| Compound | Case | Method | Remark | Si 2p binding energy shift relative to the average inside the Si layer [eV] |
|---|---|---|---|---|
| nitrided SiO2 on Si(110) | Si atom (bonded to 4 O at 1.60 to 1.63 Å; 2.4 Å into the amorphous SiO2 from the interface) in a stack | HSE06 ΔSCF | atoms' shifts narrowly missed their lab check; one small model of the interface; the frozen core made Si's shifts 12% too large in test molecules; includes this model's interface dipole | 3.46 |